Formula	Symmetry	Theory	Remark	Energy of mixing from LaNi5 and LaPt5 in the P6/mmm structure [meV/atom]
LaNi2Pt3	Cmmm	r²SCAN	doubtful: it includes the strain energy of another functional's geometry	-71.76